Crystal; Symmetry; Theory; E_CBM − E_pin for n-type doping [eV]
HfRuC6N6; No. 225; the study of doping limits (r²SCAN, against HSE06's band edges); 0.10